Simulation summary

According to r2SCAN with HSE06's shift, Sb58Te30Ga6S6 glass (remark: a learned potential made the glass) has a refractive index at 1550 nm of 5.380.
At the r2SCAN with HSE06's shift level, Te60As31Ge9 glass (remark: a learned potential made the glass) shows a refractive index at 1550 nm of 4.338.
At the r2SCAN with HSE06's shift level, amorphous Si27Se73 (remark: a learned potential made the glass) shows a refractive index at 1550 nm of 2.149.
At the r2SCAN with HSE06's shift level, As36S33Se31 glass (remark: a learned potential made the glass) shows a refractive index at 1550 nm of 2.633.
According to r2SCAN with HSE06's shift, amorphous Ge31In18S41Te10 (remark: a learned potential made the glass) has a refractive index at 1550 nm of 3.698.
According to r2SCAN with HSE06's shift, Se57S27Ge16 glass (remark: a learned potential made the glass) has a refractive index at 1550 nm of 2.355.
According to r2SCAN with HSE06's shift, amorphous Ge39Sb25S21Se15 (remark: a learned potential made the glass) has a refractive index at 1550 nm of 4.147.
At the r2SCAN with HSE06's shift level, Se55Sb35Ge10 glass (remark: a learned potential made the glass) shows a refractive index at 1550 nm of 3.401.
According to r2SCAN with HSE06's shift, amorphous Ge22As11Si7Se60 (remark: a learned potential made the glass) has a refractive index at 1550 nm of 2.583.
At the r2SCAN with HSE06's shift level, Ge38Te30S19Sb13 glass (remark: a learned potential made the glass) shows a refractive index at 1550 nm of 4.375.
At the r2SCAN with HSE06's shift level, amorphous Ge48Se27Te25 (remark: a learned potential made the glass) shows a refractive index at 1550 nm of 4.222.
According to r2SCAN with HSE06's shift, Se66S19In15 glass (remark: a learned potential made the glass) has a refractive index at 1550 nm of 2.782.
At the r2SCAN with HSE06's shift level, Se49Ge35Te16 glass (remark: a learned potential made the glass) shows a refractive index at 1550 nm of 2.941.
According to r2SCAN with HSE06's shift, Te52Ge17In17Ga14 glass (remark: a learned potential made the glass) has a refractive index at 1550 nm of 4.151.
According to r2SCAN with HSE06's shift, S81Te14Ge5 glass (remark: a learned potential made the glass) has a refractive index at 1550 nm of 2.496.
At the r2SCAN with HSE06's shift level, amorphous Ge28Ga25Se33Te14 (remark: a learned potential made the glass) shows a refractive index at 1550 nm of 3.648.
At the r2SCAN with HSE06's shift level, Ge48Se32As20 glass (remark: a learned potential made the glass) shows a refractive index at 1550 nm of 4.191.
According to r2SCAN with HSE06's shift, Se45As27In18Ge10 glass (remark: a learned potential made the glass) has a refractive index at 1550 nm of 3.205.
At the r2SCAN with HSE06's shift level, As48Se26Te18Si8 glass (remark: a learned potential made the glass) shows a refractive index at 1550 nm of 3.276.
According to r2SCAN with HSE06's shift, amorphous Sb42P10Te30Se18 (remark: a learned potential made the glass) has a refractive index at 1550 nm of 4.767.
At the r2SCAN with HSE06's shift level, Se77Si23 glass (remark: a learned potential made the glass) shows a refractive index at 1550 nm of 2.257.
At the r2SCAN with HSE06's shift level, Se57Ge27S16 glass (remark: a learned potential made the glass) shows a refractive index at 1550 nm of 2.326.
At the r2SCAN with HSE06's shift level, Se78S17Ge5 glass (remark: a learned potential made the glass) shows a refractive index at 1550 nm of 2.480.
According to r2SCAN with HSE06's shift, Se86Ge7S7 glass (remark: a learned potential made the glass) has a refractive index at 1550 nm of 2.589.
According to r2SCAN with HSE06's shift, Te53Ge27As20 glass (remark: a learned potential made the glass) has a refractive index at 1550 nm of 4.402.
At the r2SCAN with HSE06's shift level, amorphous Ge23S77 (remark: a learned potential made the glass) shows a refractive index at 1550 nm of 2.051.
According to r2SCAN with HSE06's shift, Te59Ge33As8 glass (remark: a learned potential made the glass) has a refractive index at 1550 nm of 4.259.
At the r2SCAN with HSE06's shift level, amorphous Ge28In10Te34S28 (remark: a learned potential made the glass) shows a refractive index at 1550 nm of 3.493.
At the r2SCAN with HSE06's shift level, amorphous Ge27Te73 (remark: a learned potential made the glass) shows a refractive index at 1550 nm of 4.299.
According to r2SCAN with HSE06's shift, Se38S34Ge28 glass (remark: a learned potential made the glass) has a refractive index at 1550 nm of 2.222.
At the r2SCAN with HSE06's shift level, Te50Ge34Se16 glass (remark: a learned potential made the glass) shows a refractive index at 1550 nm of 3.918.
According to r2SCAN with HSE06's shift, Se77Ge23 glass (remark: a learned potential made the glass) has a refractive index at 1550 nm of 2.490.